PdPrSb₂ in P4/nmm, no. 129
functional: r2SCAN+rVV10, harmonic
top of the phonon spectrum by r2SCAN: 176 cm⁻¹
most imaginary phonon (negative, or 0 if there is none) by r2SCAN: 0 cm⁻¹
lowest optical phonon at Γ (negative if imaginary) by r2SCAN: 42 cm⁻¹
mean frequency of Sb's vibrations by r2SCAN: 109 cm⁻¹
root-mean-square displacement of Sb along one axis at 0 K by r2SCAN: 0.039 Å
mean force constant of Sb by r2SCAN: 97 N/m

nevskite (bismuth monoselenide)
functional: r2SCAN+rVV10, harmonic
top of the phonon spectrum by r2SCAN: 175 cm⁻¹
frequency of the most imaginary phonon by r2SCAN with dispersion forces (negative, or 0 if there is none): 0 cm⁻¹
lowest optical phonon at Γ (negative if imaginary) by r2SCAN: 16 cm⁻¹